DFT results

In experiments on BaTiO3 (P4mm), the longitudinal speed of sound is 5.65 km/s (density 5.5 g/cm3) and the transverse speed of sound is 3160 m/s (298 K, poled ceramic, constant D). In experiments on BaTiO3 (tetragonal, P4mm), the Poisson's ratio is 0.332 (polycrystal, 293 K, isotropic average from single-crystal data). With PET-OMAD-S (machine-learned potential), we obtain for rhombohedral BaTiO3 an elastic stiffness constant C44 of 39.81 GPa, a ν_VRH of 0.299, a polycrystalline longitudinal elastic wave velocity vl of 5.529 km s⁻¹, a polycrystalline shear wave velocity of 2.959 km s⁻¹ and an elastic Debye temperature θD of 420.8 K.

With PBE, we obtain for CdZnW2O8 (space group P2) a theoretical minimum direct band gap of 2.905 eV.

Calculations on TaNb3Se8 (space group P2/m) with r²SCAN yield a ρ of 6.721 g/cc, an average nearest-neighbor distance of 2.558 Å, a unit-cell parameter a of 5.886 Å, a lattice constant b of 3.490 Å, a c of 13.13 Å and a ∠(a, c) of the conventional cell of 90.09 deg.

With PET-OMAD-S (machine-learned potential), we obtain for IrCuAl4 (space group P4/mmm) a K0 of 118 GPa.